First-principles data

transition-state theory on r²SCAN+rVV10 gives the reaction C5H14NSi* + H2O → SiMe3(NMe2) + OH* at a full inhibitor layer of (dimethylamino)trimethylsilane (bound by SiMe3(NMe2) → SiC5H14N* + ½ H2; 2.0 per nm²) on bare molybdenum(110) (1.54 nm² slab cell, gas phase at 10 Pa) (remark: this method missed its lab check on layers' densities and losses; includes a rearrangement of the surface) an Arrhenius activation energy referenced to the adsorbed state at 250 °C of 0.47 eV, a log₁₀ of the Arrhenius prefactor for the surface reaction starting from the adsorbed state, in s⁻¹, at 250 °C of 12.7 and a log10 of the rate constant from the adsorbed state in s⁻¹ at 250 °C of 8.1. r²SCAN+rVV10 predicts that Ti(OEt)4 adsorbed on α-cristobalite SiO2(101) with 4.9 single silanols per nm² (molecular adsorption, coverage 0.61 nm⁻²) has a distortion energy of the surface on adsorption of 0.23 eV, a deformation energy of the adsorbate of 0.41 eV, an interaction energy of the deformed adsorbate and surface of -2.05 eV and a change in nonlocal dispersion energy on adsorption of -0.60 eV. r²SCAN-D4//ωB97X-D3(BJ) predicts that the gas-phase dissociation Ir(chd) → Ir + chd (chd: 1,3-cyclohexadiene) (remark: not checked against measurements; includes a large, rough spin-orbit shift) has a bond dissociation energy D_0 of 2.65 eV. r²SCAN+rVV10 predicts that La-doped tetragonal (P42/nmc) Hf0.5Zr0.5O2 with La on 6.25% of cation sites and compensating vacancies on 1.56% of O sites (in-plane lattice fixed to the polar phase's (111) plane at 0% biaxial strain, most stable orientation of this phase, one Hf15Zr15La2O63 special quasirandom structure) (remark: the tetragonal cell is distorted, and is tetragonal only on average) has an effective coordination number of La of 7.1, an average length of bonds to La of 2.425 Å, an effective coordination number of Hf of 6.4, an average length of bonds to Hf of 2.127 Å, an effective coordination number of Zr of 6.7 and an average length of bonds to Zr of 2.158 Å. LAK on r²SCAN geometries gives a Ga atom (with a share of the trapped electrons; neighbours O at 1.87, 1.87 and 1.98 Å; nearest metal In at 2.60 Å; 1.51 Å from the defect) at an O vacancy holding one H (charge -1; as H on metal; the missing O was bonded to 2 In and 1 Ga; nearest metals Ga at 1.5 Å, In at 1.8 Å, In at 2.3 Å, Zn at 3.1 Å and Zn at 3.2 Å) in amorphous InGaZnO4 cooled from the melt at 3 K/ps (remark: such values missed their lab check; a learned potential made the glass; it may ionize in a larger cell; metals trap two of the electrons, and in HSE06 such forms are almost never as stable as charge +1; the sign means little, as η is near 1) a ⁷¹Ga QCC (C_Q) of -23.0 MHz and an electric field gradient asymmetry parameter of 0.89. HSE06 on r²SCAN+rVV10 geometries gives a 4-layer MoS2 slab in the AbA CaC AcA CaC stacking configuration (stacking listed bottom to top, anions in uppercase) (remark: not checked against measurements) a fraction of the CBM probability density in layer 1 from the bottom of 0.00 %, a fraction of the CBM probability density in layer 2 from the bottom of 50 %, a fraction of the CBM probability density in layer 3 from the bottom of 50 % and a fraction of the CBM probability density in layer 4 from the bottom of 0.00 %. r²SCAN on HSE06 geometries predicts that an yttrium-on-hafnium substitution complexed with a missing oxygen atom (Y(Hf)–V(O)) in baddeleyite-type hafnium oxide (charge 0, spin 1/2, on the O site with 3 Hf at a mean 2.08 Å, about C1 symmetry, nucleus: O with 3 Hf at 2.05 to 2.11 Å, 2.11 Å from the atom with the most spin) (remark: in a test radical the isotropic part was over 25% off the all-electron value) has an isotropic hyperfine interaction with the oxygen-17 nucleus of -8.39 MHz and a ¹⁷O anisotropic HFCC A_aniso (A∥ = A_iso + 2A_aniso) of -3.52 MHz. r²SCAN+rVV10//rev-vdW-DF2 gives the reaction Rh(cod)(Cp)* + O* → Rh(cyclo[CCHCHCHCH])(cod)* + OH* on Rh(211) (cod: 1,5-cyclooctadiene) (remark: this method puts whole depositions too far uphill; the slab's lower magnetic state isn't used) a ΔE of reaction with adsorbates at infinite separation of -1.35 eV. ωB97X-D3(BJ) gives gaseous SiMeI3⁺ (doublet, rearranged, cation of: triiodo(methyl)silane) a Hirshfeld charge of the silicon atom of 0.29 e, a min. signed Hirshfeld charge on one I atom of 0.12 e, a highest Hirshfeld charge on any I atom of 0.27 e, a Hirshfeld atomic spin population of silicon of 0.01, a lowest Hirshfeld spin population on a single I atom of 0.00 and a highest Hirshfeld spin population among the iodine atoms of 0.50. rev-vdW-DF2//r²SCAN+rVV10 predicts that the reaction Ru(EtCp)2 → C14H17Ru* + H* (by C-H scission; Ru(EtCp)2 = bis(ethylcyclopentadienyl)ruthenium) at a full inhibitor layer of ethanol (bound by EtOH → C2H5O* + ½ H2; 5.4 per nm²), less one molecule per cell, on bare cobalt(0001) (1.47 nm² supercell) (remark: not checked against measurements; an unconfirmed saddle; the reference layer relaxed to a lower form) has an ETS relative to the separated reactants of 0.91 eV, a barrier height measured from the adsorbed state of 1.38 eV and a shift of the transition-state energy by the inhibitor, inhibited less uninhibited surface, each at its best site of 1.30 eV. HSE06 ΔSCF on r²SCAN geometries predicts that substitutional tin complexed with copper in an interstitial position (Sn(Si)–Cu(i)) in diamond cubic silicon (Fd-3m) (charge +1, atom: Cu with 9 Si at 2.43 to 2.78 Å and 1 Sn at 2.77 Å, part of the defect) (remark: such values missed their lab check, which had only other elements; one k-point can split like atoms by about 0.3 eV) has a Cu 2p core-level binding energy shift relative to interstitial Cu in charge state +1 of -0.07 eV. r2SCAN gives a missing oxygen atom (V(O)) in ordered Hf0.5Zr0.5O2 (Pc) (O position, neighbour shell 2 Hf + 2 Zr averaging 2.19 Å, spin moment 1 μB at q = +1, 0 μB at q = 0, metastable at q = +1) (remark: the host also self-traps holes; such barriers missed their lab check, and real ones can be far lower) a classical hole trapping barrier from configuration-coordinate potential energy curves, defect charge 0 before capture of 1.37 eV and a Marcus barrier height for hole trapping at the defect with charge 0 of 1.33 eV.